Q: What does SCAN+rVV10 give for NbMoRuC (P-6m2, hexagonal)?
A: The volume is 13.2 A^3/atom.

Q: What does PET-MAD-S 1.6+D3(BJ) (machine-learned potential) give for Sn2HfSiO8 (Cmmm, orthorhombic)?
A: The G_VRH is 122.2 GPa, the Young's modulus E in the Hill approximation is 312.1 GPa, the ν_H is 0.277, the longitudinal wave velocity of the polycrystalline aggregate is 7.400 km/s, the v_t (polycrystal) is 4.112 km/s and the Θ_D (elastic) is 614.0 K.

Q: What does SG4 give for BaCdIn3 (I-4m2, tetragonal) (+2% [100] uniaxial strain, lateral dimensions fixed)?
A: The average DOS within approximately ±0.2 eV of the Fermi level is 0.365 states/eV per atom.

Q: What does SevenNet-0 (machine-learned potential) give for TiMoGe (Pmm2, orthorhombic)?
A: The ΔE_f is -0.51 eV/atom.